Computed values

DFT-LDA gives LaYScAlO<sub>6</sub> [No. 146] (remark: doubtful: it includes the strain energy of another functional's geometry) a formation energy per atom of -3.65 eV/atom. r2SCAN meta-GGA gives Ta<sub>3</sub>W<sub>3</sub>Mo<sub>2</sub> [No. 71] a formation energy per atom of -0.12 eV/atom. HSE06 hybrid DFT predicts that In3Al2P4As [C2] (remark: doubtful: it includes the strain energy of another functional's geometry) has a formation energy per atom of -0.48 eV/atom. r2SCAN+D3(BJ) predicts that KGeF2Cl [P21/m] has a formation energy per atom of -2.27 eV/atom. HSE06 hybrid DFT gives Ti<sub>6</sub>Ga<sub>2</sub>O [No. 225] (remark: doubtful: it includes the strain energy of another functional's geometry) a formation energy per atom of -0.93 eV/atom. r2SCAN meta-GGA predicts that In3Ga2P4Sb [R3m] has a formation energy per atom of -0.30 eV/atom. HSE06 hybrid DFT gives Ca<sub>3</sub>ZnAl<sub>3</sub>Sn<sub>2</sub> [No. 189] (remark: doubtful: it includes the strain energy of another functional's geometry) a formation energy per atom of -0.41 eV/atom. HSE06 hybrid DFT predicts that Ca<sub>2</sub>AlNbO<sub>6</sub> [No. 14] has a formation energy per atom of -3.10 eV/atom. r2SCAN+rVV10 gives osmium ditelluride [No. 58] (remark: doubtful: it includes the strain energy of another functional's geometry) a formation energy per atom of -0.17 eV/atom. OFR2 gives Hf3NbN4 [C2/c] (remark: doubtful: it includes the strain energy of another functional's geometry) a formation energy per atom of -1.82 eV/atom. r2SCAN-L gives AgAuGa<sub>2</sub>Se<sub>4</sub> [No. 82] a formation energy per atom of -0.42 eV/atom. r2SCAN+D3(BJ) predicts that LaYCd<sub>6</sub> [No. 123] has a formation energy per atom of -0.34 eV/atom. r2SCAN meta-GGA gives Fe<sub>4</sub>AsP<sub>3</sub>Se<sub>4</sub> [No. 1] a formation energy per atom of -0.25 eV/atom. HSE06 hybrid DFT gives ZrTiPt2Si2 [R3m] (remark: doubtful: it includes the strain energy of another functional's geometry) a formation energy per atom of -1.15 eV/atom. MACE-MPA-0 (machine-learned potential) predicts that TaMnNi<sub>6</sub> [No. 123] has a formation energy per atom of -0.26 eV/atom. PET-MAD-S 1.6 (machine-learned potential) predicts that Ag<sub>2</sub>CuIn<sub>4</sub> [No. 12] has a formation energy per atom of -0.03 eV/atom. MACE-MPA-0 (machine-learned potential) gives lanthanum platinum bismuthide [No. 186] a formation energy per atom of -0.96 eV/atom. DFT (PBEsol) predicts that Co<sub>2</sub>RhNiAgAl<sub>5</sub> [No. 38] has a formation energy per atom of -0.57 eV/atom. MACE-MPA-0 (machine-learned potential) predicts that SrMg2Zn2O5 [C2/m] has a formation energy per atom of -2.21 eV/atom. HSE06 hybrid DFT gives V4Mo4Cr [I4/mmm] (remark: doubtful: it includes the strain energy of another functional's geometry) a formation energy per atom of 0.01 eV/atom. PET-OMat-S (machine-learned potential) predicts that YAgCuIn [No. 216] has a formation energy per atom of -0.33 eV/atom. r2SCAN+D3(BJ)-ATM predicts that Mg<sub>3</sub>RuRh<sub>2</sub>Sn<sub>3</sub> [No. 189] has a formation energy per atom of -0.40 eV/atom. r2SCAN meta-GGA gives Zr<sub>4</sub>TaNb<sub>4</sub>V<sub>3</sub>N<sub>4</sub> [No. 107] a formation energy per atom of -0.96 eV/atom. HSE06 hybrid DFT gives Mg<sub>2</sub>Rh [No. 63] (remark: doubtful: it includes the strain energy of another functional's geometry) a formation energy per atom of -0.50 eV/atom.